DFT results

Compound	Space group	System	Theory	Remark	Transverse Lorentz-force magnetoresistance Δρ/ρ (mean over three axes, B × MFP = 100 T nm) [%]	Transverse Lorentz-force magnetoresistance Δρ/ρ (mean over three axes, B × MFP = 1000 T nm) [%]	Ordinary (orbital) longitudinal magnetoresistance averaged over three axes at a field–mean-free-path product of 100 T nm [%]	Ordinary (orbital) longitudinal magnetoresistance averaged over three axes at a field–mean-free-path product of 1000 T nm [%]
orthorhombic Cs₂Cu₅Se₄	No. 63	r2SCAN cell and atomic positions, with b > c > a	LAK + Boltzmann transport with a constant mean free path	not checked against measurements	2.6	61	1.2	16
orthorhombic Rh₅Ga₂As	No. 55	crystal structure from r2SCAN, cell edges c, a, b in order of increasing length	PBEsol + Boltzmann transport with a constant mean free path	not checked against measurements	2.4	55	1.2	23
cubic LuCu₅	No. 216	crystal structure from r2SCAN	r2SCAN + SOC + Boltzmann transport with a constant mean free path	not checked against measurements	4.0	73	1.6	28
tetragonal TiCu₂P	No. 141	crystal structure from r2SCAN	LAK + Boltzmann transport with a constant mean free path	not checked against measurements	4.2	95	1.3	22